Calculated properties

Task: estimate the WC result for PbTe3 (P4/mmm, tetragonal).
Answer: wavenumber of the lowest-lying optical phonon at the Brillouin zone centre (negative if imaginary) 32.10 cm-1

Task: estimate the DFT (PBEsol) result for Al5N2SbP2 (Cm, monoclinic).
Answer: near-Fermi-level density of states (DOS, window half-width ≈ 0.4 eV) 0.112 states/eV per atom, highest Γ-point phonon frequency of the simulation cell 672.7 cm-1 and mixing energy relative to Al5N2P3 and Al5N2Sb3 in the Imm2 structure 6.456 meV per atom